First-principles data

When B2Be2EuO6 in Fddd, no. 70 is calculated with DFT (r2SCAN), the a-axis electron effective mass is 0.36 mₑ, the effective electron mass in the b direction is 0.55 mₑ and the electron effective mass along c is 0.68 mₑ.

When the Mg-Pt-Cu compound Mg2Pt3Cu in Cmmm, no. 65 is calculated with DFT (r2SCAN), the volume per atom is 15 A^3/atom.

We ran DFT (r2SCAN) on BO5SbZn in C2/c, no. 15 and found that its n(B 2p) per atom summed over filled states is 1.0, its occupied B 2p band centre relative to the VBM is -5.30 eV, its n(O 2p) per atom summed over filled states is 5.1 and its occupied O 2p band centre relative to the VBM is -3.08 eV.

We ran DFT (r2SCAN) on Ba2O7P2 in Amm2, no. 38 and found that its electron band mass is 0.68 mₑ.

When YNi2 in Fd-3m is calculated with DFT (r2SCAN), the computed electronic band gap is 0.0 eV.

We ran DFT (r2SCAN) on the Mg-In-Sn compound Mg2In8Sn in P4/mmm, no. 123 and found that its average Mg Bader charge is 1.44 e, its average In Bader charge is -0.34 e and its average Sn Bader charge is -0.14 e.

We ran DFT (r2SCAN) on CrRh2Ir5 in I4/mmm and found that its C_abs/V of a small sphere in water (400–700 nm) is 7.2 μm²/μm³ and its C_abs/V of a small sphere in water (700–1350 nm) is 2.2 μm²/μm³.

We ran DFT (r2SCAN) on EuNaO4Si in Pnma, no. 62 and found that its μ0M is 0.74 T.

When Zr2Co5B4 (zirconium cobalt boride) in Fmmm, no. 69 is calculated with DFT (r2SCAN), the real permittivity ε′ at 633 nm is -0.54 and the ε″(633 nm) is 23.

We ran DFT (r2SCAN) on Bi7Ir3O18 (bismuth iridium oxide) in Cm, no. 8 and found that its G is 51.4 GPa, its E is 130 GPa, its Poisson's ratio is 0.27, its calculated density is 9.90 g/cm³, its bulk modulus is 82.9 GPa and its universal anisotropy index A^U is 1.3.

We ran DFT (r2SCAN) on the Mg-Nb-Rh compound MgNbRh2 in Fm-3m, no. 225 and found that its optical reflectivity R at 450 nm is 55 %, its optical reflectivity R at 550 nm is 47 %, its optical reflectivity R at 633 nm is 42 % and its optical reflectivity R at 650 nm is 43 %.

We ran DFT (r2SCAN) on the Ba-Pt-Cu-Zn compound BaPtCuZn in R3m, no. 160 and found that its C_abs/V of a small sphere in water (400–700 nm) is 22 μm²/μm³ and its C_abs/V of a small sphere in water (700–1350 nm) is 7.7 μm²/μm³.

When TiNiRhGe (titanium nickel rhodium germanide) in I-4m2, no. 119 is calculated with DFT (r2SCAN), the magnetic moment at the Ti site is 0.16 μ_B, the magnetic moment at the Ni site is 0.56 μ_B, the magnetic moment at the Rh site is 0.23 μ_B and the magnetic moment at the Ge site is 0.05 μ_B.

When S5SbY5 in C2/m, no. 12 is calculated with r2SCAN+rVV10, the ΔEf is -2.1 eV/atom.

When Cu2AuGeS4 in I-42m is calculated with DFT (r2SCAN), the 3d-projected local density of states at the Fermi level per eV per copper atom is 0.82, the 5d-projected local density of states at the Fermi level per eV per gold atom is 0.72, the 4s-projected local density of states at the Fermi level per eV per germanium atom is 0.010, the 4p-projected local density of states at the Fermi level per eV per germanium atom is 0.055 and the 3p-projected local density of states at the Fermi level per eV per sulfur atom is 0.73.

We ran hybrid DFT (HSE06) on FeMgMo3O14V in P21, no. 4 and found that its computed direct band gap is 3.75 eV.

We ran r2SCAN+rVV10 on Au2BaS3SeSn in P1, no. 1 and found that its stiffness coefficient c11 is 49.8 GPa, its stiffness coefficient c12 is 25.5 GPa, its stiffness coefficient c13 is 29.5 GPa, its stiffness coefficient c22 is 46.3 GPa, its stiffness coefficient c23 is 28.1 GPa and its stiffness coefficient c33 is 56.1 GPa.

We ran DFT (r2SCAN) on Lu3SnC in Pm-3m and found that its stiffness coefficient c11 is 214 GPa, its stiffness coefficient c12 is 38.5 GPa and its stiffness coefficient c44 is 71.3 GPa.

When the La-Ga-Al compound La3Ga4Al2 in C2/m, no. 12 is calculated with DFT (r2SCAN), the stiffness coefficient c44 is 58.7 GPa, the stiffness coefficient c55 is 49.1 GPa, the stiffness coefficient c66 is 57.7 GPa, the stiffness coefficient c15 is -13.9 GPa, the stiffness coefficient c25 is -1.4 GPa and the stiffness coefficient c35 is -12.5 GPa.

When the Sc-Co-In compound Sc2CoIn in P4/mmm, no. 123 is calculated with DFT (r2SCAN), the ρλ along the worst axis is 28.9 ×10⁻¹⁶ Ω m² and the spin polarization P of the electric current is 39 %.

We ran hybrid DFT (HSE06) on pyrochlore Dy2O7Sn2 (remark: 4f levels left out) and found that its computed electronic band gap is 4.5 eV.

When Bi2MnPdO6 (bismuth manganese palladium oxide) in R3, no. 146 is calculated with r2SCAN+U, the G is 45.3 GPa, the E is 119 GPa, the Poisson's ratio is 0.32, the calculated density is 8.69 g/cm³, the bulk modulus is 104 GPa and the universal anisotropy index A^U is 0.41.

When the La-Rh-Ir compound La6RhIr in P-31c, no. 163 is calculated with DFT (r2SCAN), the 5d-projected local density of states at the Fermi level per eV per lanthanum atom is 1.20, the 4f-projected local density of states at the Fermi level per eV per lanthanum atom is 0.13, the 4d-projected local density of states at the Fermi level per eV per rhodium atom is 0.22 and the 5d-projected local density of states at the Fermi level per eV per iridium atom is 0.18.

We ran r2SCAN+U shifted to the HSE06 gap on Ba3MnPu2O9 (barium manganese plutonium oxide) in P-3m1, no. 164 and found that its long-wavelength limit of the optical refractive index n∞ is 2.44, its electronic dielectric constant is 5.95, its optical constant n at 589 nm is 3.02, its optical birefringence (λ → ∞) is 0.022, its birefringence Δn at 589 nm is 0.084 and its photon energy at which the direct absorption coefficient reaches 1 μm⁻¹ is 1.84 eV.

When MnFeF4 in P21/c is calculated with r2SCAN+U, the Pugh ratio (K/G) is 3.23, the compressional wave velocity is 5.91 km/s, the shear wave velocity is 2.77 km/s, the Debye velocity is 3.12 km/s, the characteristic Debye temperature Θ is 397 K and the amorphous limit of the lattice thermal conductivity is 1.2 W/mK.

We ran r2SCAN+rVV10 on TaNiS3 in P21/m and found that its minimum nickel–sulfur bond distance d_min is 2.17 Å and its minimum tantalum–sulfur bond distance d_min is 2.33 Å.

When CaCo2Si (calcium cobalt silicide) in R-3m, no. 166 is calculated with DFT (r2SCAN), the interband ε2 at 3 eV is 9.8 and the interband ε2 at 5 eV is 4.5.

When Ca2MnTiO6 (calcium manganese titanium oxide) in I4/m, no. 87 is calculated with r2SCAN+U, the largest sphere-integrated spin magnetisation is 2.53 μ_B.

We ran r2SCAN+rVV10 on Cs2Ac2US6 (cesium actinium uranium sulfide) in C2/m, no. 12 and found that its net magnetic moment μ is 0.2 μB/atom.

When SrNi3Ge2 in C2/m is calculated with DFT (r2SCAN), the interband ε2 at 0.5 eV is 87, the interband ε2 at 0.75 eV is 42, the interband ε2 at 1 eV is 30, the interband ε2 at 1.25 eV is 25, the interband ε2 at 1.5 eV is 17 and the interband ε2 at 2 eV is 11.

We ran r2SCAN+rVV10 on In2SnSe3 (indium tin selenide) in P21/m, no. 11 and found that its conduction-band mass along the layers is 0.43 mₑ, its conduction-band density-of-states effective mass is 0.76 mₑ, its effective DOS Nc (T = 300 K) is 1.7e+19 per cm³, its energy separation to the next conduction band is 0.00 eV, its valence-band hole effective mass is 0.51 mₑ and its hole mass mh along the layers is 0.68 mₑ.

We ran DFT (r2SCAN) on AsC2Se3Y6 in C2/m, no. 12 and found that its centroid of the occupied As 4p PDOS (EF = 0) is -3.01 eV, its n(Se 4p) per atom summed over filled states is 4.7 and its centroid of the occupied Se 4p PDOS (EF = 0) is -4.24 eV.